Calculated properties

Ru2NbAl (space group Fm-3m), averaged over orientations, single crystal with fully diffuse surfaces by RPBE + a Boltzmann size-effect model (remark: not checked against measurements; its bulk resistivity comes from a calculation that missed its lab check; it has a gap in HSE06, so may be no metal) -> line resistivity at 295 K (5 nm CD, aspect ratio 1) 276 micro-ohm cm, line resistivity at 295 K (10 nm CD, aspect ratio 1) 158 micro-ohm cm, line resistivity at 295 K (20 nm CD, aspect ratio 1) 97.4 micro-ohm cm, line resistivity at 295 K (50 nm CD, aspect ratio 1) 60.2 micro-ohm cm
surface reaction CHCH2CCCH_ads → CH2CCCH_ads + CH_ads over Rh(211) by r²SCAN+rVV10//rev-vdW-DF2 (remark: not checked against measurements; the slab's lower magnetic state isn't used) -> reaction energy with each species adsorbed separately -0.75 eV
monoclinic gallium oxide, Be-for-Ga substitution (Be_Ga), 4i lattice site, nearest-neighbour shell of 4 O atoms, mean separation 1.85 Å by r²SCAN with HSE06 band edges + a polaron self-interaction correction (remark: the host's gap may be too narrow; the carriers probably lie mostly on the host's atoms; this method missed its lab check) -> (0/-) level relative to the valence band maximum 1.60 eV, (0/-) level's depth below the conduction band minimum 2.60 eV
atomic O adsorbed on amorphous SiO2 with 2.1 OSiMe3 and 2.1 OH per nm², coverage 0.69 per nm², reacted: CH3O (with CH3 from the surface, on Si) by r²SCAN+rVV10 (remark: not checked against measurements; one small patch, and a learned potential made the glass; the surface is metastable, as it has a lower form; other products may be lower) -> reactive adsorption energy relative to the gas-phase molecule (negative = exothermic) -5.37 eV
gaseous Si(nPr)Cl2, name: dichloro(propyl)silicon by CCSD(T)//ωB97X-D3(BJ) (remark: not checked against measurements) -> vertical IP 8.22 eV, adiabatic IP 7.03 eV, vertical electron affinity 1.33 eV, vertical electron detachment energy of the anion 2.98 eV
gas-phase reaction GaMeF2 → GaMeF + F by a collision-limit estimate on r²SCAN-D4//PBE0-D3(BJ) (remark: not checked against measurements) -> upper bound on log10(k∞/s⁻¹) at 200 °C -40.9, upper bound on log10(k∞/s⁻¹) at 300 °C -30.8, upper bound on log10(k∞/s⁻¹) at 400 °C -23.6
H-transfer step from adsorbed CH2C(CH)O to the Ru(10-11) surface, CH2C(CH)O* → CH2C(C)O* + H* by RPBE//rev-vdW-DF2 -> reaction barrier measured from the adsorbed reactant 0.38 eV
freestanding (100)-oriented tetragonal HfO2 (P42/nmc) thin film with a thickness of 8 cation layers, reference cell for hkl: 3.6 × 3.6 × 5.2 Å, O → NH substitutions per face: 1 per 37 Å² by one-shot HSE06 on r²SCAN+rVV10 orbitals and geometries (remark: not checked against measurements; the film left that phase as it relaxed, and what it became depends on the search; sensitive to the arrangement of H; the k-mesh can miss a band edge) -> ionization energy averaged over both surfaces 5.94 eV, EA (average of both surfaces) 1.05 eV, calculated E_g (counting any surface states) 4.89 eV
rhombohedral yttrium oxyfluoride, N-for-F substitution (N_F) by DD-RSH-CAM (remark: a further charge may be stable) -> lowest charge state that is stable -2 e
gas-phase reaction InMe3(thf) → InMe3 + THF, thf: tetrahydrofuran by ωB97M-V//PBE0-D3(BJ) (remark: this method missed its lab check) -> bond dissociation energy at 298 K (as an enthalpy) 58.0 kJ/mol, ΔG (298 K, 1 bar) 11 kJ/mol, ΔG (500 K, 1 bar) -22 kJ/mol, ΔG (700 K, 1 bar) -54 kJ/mol
orthorhombic HfSi2 (hafnium disilicide) (space group Cmcm), randomly distributed Hf vacancies, concentration 18% on the hafnium sublattice, 5.9 per 100 sites overall by PBEsol -> mass density 7.33 g/cm3, volume change relative to the perfect crystal with the same number of lattice sites (uncertainty at least 0.5 percentage points) -3.5 %
Si(100)-(2×1), with one H on each dimer atom, reaction Si-H* + Si2Cl6 → Si-Si(SiCl3)Cl2* + HCl (ligand exchange on a hydrogen-ended surface; SiCl3 = trichlorosilyl), 1.18 nm² cell by ωB97M-V//r²SCAN+rVV10 with a CCSD(T) cluster correction (remark: not checked against measurements) -> activation barrier from the adsorbed state 2.13 eV, ΔE‡ measured from the infinitely separated reactants 1.51 eV, energy barrier of the reverse surface reaction, from adsorbed products 1.29 eV, overall barrier height, largest energy difference between any state and a later, higher one, counting desorption 2.13 eV
gas-phase dissociative ionization e⁻ + WO2(OMe)2 → WO2(OMe)⁺ + OCH3 + 2 e⁻ by PBE0-D3(BJ)//ωB97X-D3(BJ) (remark: not checked against measurements) -> thermodynamic threshold energy at 0 K 13.20 eV
I/Ag(111) with 6.9 I atoms nm⁻² adsorbed on the originally clean surface, reaction 1/2 I2(g) → I(surface), surface unit cell of 0.86 nm² by rev-vdW-DF2//r²SCAN+rVV10 (remark: r2SCAN+rVV10 missed its lab check; a rebuilt layer, which a real surface needn't reach) -> mean ΔE_rxn from zero up to this coverage -1.16 eV, incremental reaction energy, averaged from 4.6 per nm² up to this coverage -0.35 eV
clean TiN(100) surface, surface Ti atom (bonded to 5 N, and to C of the adsorbate; 0.1 Å below the adsorbate-free surface's top heavy atom) beside intact adsorbed AlEt3, θ = 0.86 nm⁻² by PBEsol ΔSCF on r²SCAN+rVV10 geometries (remark: its lab check passed, but had no case like this) -> ΔE_B(Ti 2p3/2) relative to the substrate line 0.03 eV
clean RuAl(110) surface, intact adsorbed Ti(OMe)4, θ = 1.00 nm⁻² by r²SCAN on r²SCAN+rVV10 geometries -> work function of the adsorbate-covered surface 3.83 eV